Computed values

compound & system & method & remark & energy of the transition state relative to the neutral site alone and H2O in the gas [eV] \\
\hline
a regular Zr-O bond near the interface of orthorhombic Hf0.5Zr0.5O2(100) on amorphous SiO2 & 0.6 Å into the orthorhombic Hf0.5Zr0.5O2 from interface 1, total charge 0, reaction: Zr-O + H2O → Zr-OH + H-O & RPBE & one path at one site in one model; a route with other bond changes is lower; not checked against measurements & 1.31 \\
regular C-O bond near the interface of SiO2 on 4H-SiC(1-100) & 0.4 Å into the amorphous SiO2 from interface 1, total charge 0, reaction: C-O + H2O → C-OH + H-O & DFT-r2SCAN & one path at one site in one model; may include a change elsewhere in the stack; not checked against measurements & 2.21 \\